First-principles data

We ran r²SCAN+rVV10 with HSE06's edges on In3Zr4SnTe4 (P-42m) (partner: SrTiO3(001)) and found that its electron barrier height Φe of the Schottky contact to SrTiO3(001), calculated with r2SCAN+rVV10 and HSE06 band-edge positions is 1.82 eV and its p-type Schottky barrier height on SrTiO3(001) (r2SCAN+rVV10 with HSE06 band edges) is 1.54 eV.
When TiRu6Si5 (Cmmm) is calculated with r²SCAN+rVV10 with HSE06's edges, the electron barrier height Φe of the Schottky contact to SrTiO3(001), calculated with r2SCAN+rVV10 and HSE06 band-edge positions is 0.83 eV and the p-type Schottky barrier height on SrTiO3(001) (r2SCAN+rVV10 with HSE06 band edges) is 2.52 eV.